Calculated properties

At the r²SCAN+rVV10 level, Sn$_2$TeSe$_2$ (space group No. 71) shows an average Bader volume of Sn of 20.6 Å^3, an average Bader volume of Te of 39.6 Å^3 and an average Bader volume of Se of 31.9 Å^3.
At the DFT-r2SCAN level, CaLaRhPt (space group No. 38) shows an average Bader volume of Ca of 13.6 Å^3, an average Bader volume of La of 22.5 Å^3, an average Bader volume of Rh of 26.7 Å^3 and an average Bader volume of Pt of 30.2 Å^3.
According to r²SCAN+rVV10, Cs$_6$PdSb$_2$ (space group No. 166) has an average Bader volume of Cs of 41.7 Å^3, an average Bader volume of Pd of 35.2 Å^3 and an average Bader volume of Sb of 56.1 Å^3.
At the DFT-r2SCAN level, MgFe$_2$Al$_{10}$ (space group No. 63) shows an average Bader volume of Mg of 6.5 Å^3, an average Bader volume of Fe of 28.6 Å^3 and an average Bader volume of Al of 13.4 Å^3.